First-principles data

DFT-r2SCAN gives CuZn₂MnSe₄ (I4̄2m, tetragonal) (calculated at 300 K) a median heat-carrier MFP of 120 nm, a median vg of heat-carrying phonons of 2.1 km s⁻¹ and a median τph (heat carriers) of 57 ps. DFT-r2SCAN gives K4CuV5O15Cl (P4) a first-neighbor distance r(V–O) of 1.58 Å, a first-neighbor distance r(Cu–O) of 1.94 Å, a first-neighbor distance r(Cu–Cl) of 2.54 Å and a first-neighbor distance r(K–O) of 2.82 Å.